Calculated properties

Task: estimate the HSE06 on r²SCAN geometries result for a Ga atom (bonded to 6 O at 1.90 to 2.30 Å) in amorphous oxide of Ga and Zn in the atomic ratio 1:2 (pristine, quenched model 5) (remark: such values missed their lab check; a learned potential made the glass).
Answer: quadrupole coupling C_Q of ⁷¹Ga -17.4 MHz

Q: What does LC-ωPBE give for an unsaturated bond on a Ge atom bonded to three other Ge atoms, close to the interface of GeO$_{2}$ on Ge(001) (1.5 Å into the Ge from interface 2, total charge 0, reaction: Ge• + HCl → Ge-Cl + H) (remark: one path at one site in one model; the released atom ends up bonded, not free; an end point may not be fully relaxed; the path dips below its start; the reactants have a lower arrangement; not checked against measurements)?
A: The energy of the initial state relative to the neutral dangling bond alone and HCl in the gas is 1.28 eV.

Task: estimate the ωB97X-D3(BJ) result for gaseous PtHMe(cod)⁻ (doublet, anion of: (1,5-cyclooctadiene)hydrido(methyl)platinum) (remark: the ion is at best metastable).
Answer: zero-point energy 6.100 eV

Task: estimate the r²SCAN+rVV10//rev-vdW-DF2 result for the reaction Ru(dmpd)2* → Ru(dmpd)* + dmpd* on Ru(0001) precovered with 7.5 NH per nm² (1.59 nm² cell, dmpd: 2,4-dimethylpentadienyl) (remark: the same calculation in rev-vdW-DF2 missed its lab check on clean surfaces' barriers; the layer has a lower arrangement that the search missed; the saddle has no imaginary mode on a rigid slab; the saddle is mainly another motion than the bond's breaking).
Answer: activation barrier from the adsorbed reactant 1.56 eV and energy of the transition state relative to the gas-phase reactant 1.02 eV

Task: estimate the harmonic transition-state theory on optB88-vdW//rev-vdW-DF2 result for Al(CH$_{3}$)$_{2}$Cl(ads) → Al(CH$_{3}$)$_{2}$(ads) + Cl(ads) on Al-terminated RuAl(100) at a Cp precoverage of 3.1 nm⁻² (A = 1.61 nm²) (remark: the same calculation in rev-vdW-DF2 missed its lab check on clean surfaces' barriers; the barrier may be far too high, as the top wasn't joined to the reactant; no saddle, as the path falls straight to the products; may be too fast, as any rise to the separated fragments isn't counted).
Answer: log10 of the forward rate constant in s⁻¹ (200 °C) 2.1, log10 of the forward rate constant in s⁻¹ (300 °C) 3.4 and log10 of the forward rate constant in s⁻¹ (400 °C) 4.3

Task: estimate the TASK result for V_Si with 3 H atoms added, near the interface of Si$_{2}$N$_{2}$O on Si(001) (distance from interface 1 into the Si: 3.5 Å) (remark: one site in one model; one charge is only metastable; an unsure charge correction; a broken-symmetry spin state; the same calculation in HSE06 missed its lab check).
Answer: transition level above valence band of Si (+2/+1) -0.04 eV

Q: What does HISS give for oxygen at an interstitial site near the junction of orthorhombic-phase Hf$_{0.5}$Zr$_{0.5}$O$_{2}$(100) and amorphous SiO$_{2}$ (0.5 Å into the amorphous SiO2 from interface 2, bonded to 1 O + 1 Zr at charge 0, bonded to 1 Hf + 1 Si + 1 Zr at charge -2, Fermi level at the VBM of orthorhombic Hf0.5Zr0.5O2, against O2 molecules) (remark: one site in one model; the defect moves or rebonds away from this site; not checked against measurements)?
A: The formation energy (charge -1) is 4.27 eV.

Task: estimate the DFT-r2SCAN result for an O atom (bonded to 3 In and 1 Zn; 3.67 Å from the defect) at an O vacancy holding one H (charge -1; as H on metal; the missing O was bonded to 1 In and 3 Zn; nearest metals Zn at 1.8 Å, Zn at 2.0 Å, Zn at 2.2 Å, In at 2.7 Å and Zn at 3.0 Å) in amorphous oxide of In and Zn in the atomic ratio 1:5 (remark: not checked against measurements; a learned potential made the glass; it may ionize in a larger cell; metals trap two of the electrons, and in HSE06 such forms are almost never as stable as charge +1; includes a lasting rearrangement of the glass; without the cell's charged background, about 0.2 eV higher per unit of positive charge; with the core hole its sign may differ).
Answer: initial-state O 1s binding-energy shift (relative to its element's mean in the defect-free film) -0.11 eV and initial-state O 1s binding-energy shift (relative to the same atom without the defect) 0.00 eV

Task: estimate the binary-encounter-Bethe (BEB) theory on G0W0 levels//ωB97X-D3(BJ) result for gaseous As(CF3)2 (name: bis(trifluoromethyl)arsenic) (remark: not checked against measurements).
Answer: total electron-impact ionization cross section at 100 eV 13.1 Å², total electron-impact ionization cross section at 200 eV 11.8 Å², total electron-impact ionization cross section at 500 eV 7.66 Å² and total electron-impact ionization cross section at 1000 eV 4.86 Å²

Q: What does HSE06-D3(BJ)//r²SCAN+rVV10 give for the reaction NH3(g) → NH2* + H* (dissociative adsorption; NH2 goes to the Ga atom and H to the P atom) at two bonded surface atoms (bare Ga and bare P) on bare GaP (110) surface (simulation cell of area 1.25 nm²) (remark: its k-points omit Γ, so the gap may be too wide)?
A: The calculated gap of the thin slab with its surface states (before the step) is 2.34 eV, the highest occupied level of the slab (before the step, relative to vacuum) is -6.03 eV, the lowest unoccupied level of the slab (before the step, relative to vacuum) is -3.69 eV, the calculated gap of the thin slab with its surface states (at the transition state) is 2.39 eV and the calculated gap of the thin slab with its surface states (with the products adsorbed) is 2.39 eV.

Task: estimate the PBEsol on r²SCAN geometries result for an P atom dissolved interstitially in amorphous TaC (starting positions at the largest voids, after relaxation, mean over sites) (remark: not checked against measurements; a learned potential made the glass; the glass settled further at some sites).
Answer: solution energy (against bulk P) -0.35 eV

Task: estimate the r²SCAN+rVV10 result for a loss peak (mostly the O-H stretch of weakly hydrogen-bonded OH bonded to Si) in the infrared difference spectrum (after less before, reacting groups only, field normal to the surface, 20 cm-1 line width) of the step O-SiMe3* + WF6 → O-WF5* + SiMe3F (earlier: SiMe3(NMe2) binds at O-H and loses NMe2 as HNMe2) on hydroxylated α-cristobalite SiO$_{2}$(101) (single silanols, 4.9 OH/nm²) (simulation cell of 1.6 nm²) (remark: such values missed their lab check in r2SCAN+rVV10; the product may have lower forms).
Answer: harmonic wavenumber 3692 cm-1

Q: What does DFT-r2SCAN give for Ru at the Σ17 (410) symmetric tilt grain boundary about [001] in fcc Cu (substituted for Cu, areal solute concentration 1.26 atoms/nm²)?
A: The shortest Ru-Cu distance is 2.62 Å, the Bader charge of the Ru solute is -0.02 e and the expansion normal to the boundary, relative to the clean one is -0.02 Å.

Task: estimate the DFT-r2SCAN result for an O atom (bonded to 2 Ga and 1 Zn; 3.83 Å from the defect) at interstitial H (charge -1; as H on metal; nearest metals Zn at 1.7 Å, Ga at 1.7 Å, Zn at 2.8 Å, Ga at 3.1 Å and Ga at 3.1 Å) in amorphous Ga-Zn oxide (Ga:Zn = 5:1) (remark: not checked against measurements; a learned potential made the glass; usually not the lowest form at this charge; without the cell's charged background, about 0.2 eV higher per unit of positive charge; with the core hole its sign may differ).
Answer: initial-state O 1s binding-energy shift (relative to its element's mean in the defect-free film) -0.42 eV and initial-state O 1s binding-energy shift (relative to the same atom without the defect) -0.05 eV

Task: estimate the r²SCAN+rVV10 result for EtSH adsorbed on InP(100)-(2×2), ending in P dimers with one H each (coverage 0.72 × 10¹⁴ cm⁻², molecular state).
Answer: deformation energy of the surface 0.03 eV, deformation energy of the adsorbate 0.00 eV, interaction energy of the deformed adsorbate and surface -0.57 eV and nonlocal dispersion term of the adsorption energy -0.29 eV

Q: What does optB88-vdW//rev-vdW-DF2 give for the reaction CH3N(C)CH2CH(CH3)O* + O* → CH3N(C)CH2C(CH3)O* + OH* on Ni(111) (remark: the same calculation in rev-vdW-DF2 missed its lab check)?
A: The activation barrier from the separately adsorbed reactants is 1.67 eV.